Simulation summary

| Crystal | Symmetry | Method | Spin wave (SW) bandwidth W_SW [meV] |
|---|---|---|---|
| Ti3Fe2Cu | P4/mmm | DFT-r2SCAN | 506 |
| Ti6Fe5Ir | Cmmm | DFT-r2SCAN | 506 |
| Cu3(TeO3)2Br2 | C2/m | DFT-r2SCAN | 208 |
| CrRh2O6 | P-31m | DFT-r2SCAN | 198 |